First-principles data

[DFT (PBEsol)] HgZn2Sn (F-43m), on the lattice of HgZn2Pb: mean distance to the nearest neighbour = 3.025 Å, mean distance from the Sn site to its 8 nearest neighbours = 3.025 Å